- amorphous InGaZnO4, O atom (bonded to 2 Ga and 2 Zn; to 1 Ga and 2 Zn without the defect; 2.93 Å from the defect) at an O vacancy (charge +2; the missing O was bonded to 2 Ga and 1 Zn; nearest metals Zn at 1.8 Å, Ga at 2.2 Å, Ga at 2.3 Å, Zn at 2.9 Å and Zn at 3.4 Å): HSE06 on r²SCAN geometries (remark: such values missed their lab check; a learned potential made the glass) quadrupole coupling C_Q of ¹⁷O -2.76 MHz